Simulation summary

Zn0.375Hg0.625Te/Mg0.3125Hg0.6875Te heterojunction, strained to CdTe (001) / HSE06+SOC / E_c(second layer) - E_c(first layer): 0.045 eV / E_v(first layer) - E_v(second layer): 0.192 eV / calculated E_g(first layer): 0.287 eV / calculated E_g(second layer): 0.524 eV